DFT results

We ran DFT-PBEsol on the (11$\bar{2}$0) facet of trigonal ordered In$_{0.5}$Ga$_{0.5}$P (P3m1, #156) (6.0 Å thick layer) and found that its surface energy is 0.7 J/m2.

Measurements on SiO2 (amorphous) find a mean surface energy of 0.27 J/m² (surface enthalpy). When the (100) facet of cristobalite silicon dioxide (P4$_1$2$_1$2, #92) (7.5 Å thick layer) is calculated with SCAN (remark: doubtful: it includes the strain energy of another functional's geometry), the surface energy is 0.6 J/m2.

When the (11$\bar{2}$0) facet of trigonal In$_2$AlSb$_3$ (P3m1, #156) (9.1 Å thick layer) is calculated with DFT-PBE (remark: doubtful: it includes the strain energy of another functional's geometry), the surface energy is 0.4 J/m2.

When the (11-20) surface of hexagonal La2O3 (P-3m1) (7.8 Å film) is calculated with DFT-PBEsol, the surface energy is 1.1 J/m2.

When the (11$\bar{2}$0) facet of C40 tungsten disilicide (10.0 Å thick layer) is calculated with DFT (r2SCAN) (remark: doubtful: it includes the strain energy of another functional's geometry), the surface energy is 2.1 J/m2.

When the (100) facet of orthorhombic TiCu (Pnma, #62) (7.8 Å thick layer) is calculated with DFT (r2SCAN) (remark: doubtful: it includes the strain energy of another functional's geometry), the surface energy is 1.9 J/m2.

When the (100) facet of orthorhombic ZrTiN (Pmn2$_1$, #31) (7.9 Å thick layer) is calculated with DFT-PBE, the surface energy is 2.2 J/m2.

When the (110) facet of cubic Ni$_2$ZnCu (Fm$\bar{3}$m, #225) (6.0 Å thick layer) is calculated with DFT-PBE (remark: doubtful: it includes the strain energy of another functional's geometry), the surface energy is 1.7 J/m2.

When the (001) facet of monoclinic Ni$_3$Sn$_4$ (C2/m, #12) (5.0 Å thick layer) is calculated with DFT-PBEsol, the surface energy is 1.0 J/m2.

We ran DFT-PBE on the (11$\bar{2}$0) facet of trigonal CoNiCu (P3m1, #156) (3.7 Å thick layer) (remark: doubtful: it includes the strain energy of another functional's geometry) and found that its surface energy is 2.5 J/m2.

We ran DFT (LDA) on the (11-20) surface of In3PAs2 (P3m1) (8.6 Å film) (remark: doubtful: it includes the strain energy of another functional's geometry) and found that its surface energy is 0.7 J/m2.

When the (110) surface of CoCu3 (P4/mmm) (7.0 Å film) is calculated with MEAM (force field), the surface energy is 1.5 J/m2.

We ran WC on the (11$\bar{2}$0) facet of rhombohedral ordered Ga$_{0.2}$Al$_{0.8}$P$_{0.6}$As$_{0.4}$ (R3m, #160) (5.9 Å thick layer) (remark: doubtful: it includes the strain energy of another functional's geometry) and found that its surface energy is 1.0 J/m2.

When the (110) facet of orthorhombic AlB$_2$P$_3$ (Cmc2$_1$, #36) (5.2 Å thick layer) is calculated with DFT (LDA) (remark: doubtful: it includes the strain energy of another functional's geometry), the surface energy is 1.4 J/m2.

When the (010) facet of orthorhombic ordered AlP$_{0.2}$As$_{0.6}$Sb$_{0.2}$ (Imm2, #44) (8.2 Å thick layer) is calculated with DFT-PBEsol (remark: doubtful: it includes the strain energy of another functional's geometry), the surface energy is 0.8 J/m2.

We ran DFT-PBE on the (11-20) surface of Ga2NP (P3m1) (3.5 Å film) (remark: doubtful: it includes the strain energy of another functional's geometry) and found that its surface energy is 0.4 J/m2.